Calculated properties

Crystal, Symmetry, Theory, Result, measured
Ga2AlSb3, Cc, PET-OMat-S (machine-learned potential), volume per atom 30.1 A^3/atom, -
Ge, -, LDA, polycrystalline longitudinal sound velocity 5.061 km/s; polycrystalline transverse sound velocity 3.026 km/s; θ_D^el 352.5 K, "longitudinal speed of sound 5400 m/s, transverse speed of sound 3.2 km/s (cubic), Debye temperature 375 K (single crystal, from elastic constants, measured elastic constants)"